compound & symmetry & method & remark & mean electron effective mass [electron masses] \\
\hline
In4AsPSb2 & I-4 & HSE06 & - & 0.03 \\
Ga3AlO4F4 & #187 & PBEsol & - & 0.33 \\
LiAg2NbSeS3 & Cm & optB88-vdW & - & 1.27 \\
Zn4SSe2Te & #160 & HISS+SOC & - & 0.16 \\
Li2MgZnN2 & R3m & r2SCAN+D4 & - & 0.22 \\
Na8SF6 & #148 & LDA+U & - & 0.46 \\
ZnCd2S2Te & #156 & HSE06 & - & 0.14 \\
Au2ZnCl4 & I-4 & PBEsol & - & 0.28 \\
InAl3P3Sb & P3m1 & sX-LDA & doubtful & 0.33 \\
InSnRbBr2Cl4 & #5 & HSE06 & - & 0.98 \\
GaAlAgLiS4 & #82 & LAK & - & 0.33 \\
Sn2HfSiO6 & R3 & SCAN & - & 0.97 \\